Mo(110) (clean surface), surface Mo atom (bonded to 10 Mo, and to 2 C and Ru of the adsorbate; 0.1 Å below the adsorbate-free surface's top heavy atom) beside intact adsorbed tricarbonyl(2,3-dimethylbutadiene)ruthenium, adsorption density 0.89 nm⁻²; r2SCAN on r2SCAN+rVV10 geometries (remark: at best metastable, as a reacted form is lower); Bader charge of Mo (ground state) 0.33 e; Bader charge of Mo (with the core hole, counting its charge) -0.14 e